DFT results

Crystal; Case; Method; Remark; Result
bare SrO-terminated tetragonal SrTiO3(001) after adsorption of 0.8 HCl per nm²; 1.21 nm^2 surface supercell; r²SCAN+rVV10; -; "mean Bader charge before modification of surface Sr bonded to 1 Cl of the added atoms 1.61 e; mean net atomic charge (Bader) after modification, surface Sr with 1 added Cl neighbors 1.62 e; starting mean length of the surviving Sr–O back bonds at surface Sr to which 1 added Cl will be bonded 2.674 Å; mean Sr–O back-bond length after modification, intact back bonds of surface Sr bonded to 1 added Cl 2.732 Å"
4H-SiC(000-1) with one H on each top C atom, after adsorbing 4.1 H per nm²; 0.98 nm^2 surface supercell; r²SCAN+rVV10; "a rebuilt layer, which a real surface needn't reach; on the hexagonally stacked one of this polytype's two terraces"; "mean Bader charge before modification of surface C bonded to 1 H of the added atoms -2.89 e; mean net atomic charge (Bader) after modification, surface C with 1 added H neighbors -2.17 e; starting mean length of the surviving C–Si back bonds at surface C to which 1 added H will be bonded 1.884 Å; mean C–Si back-bond length after modification, intact back bonds of surface C bonded to 1 added H 1.866 Å"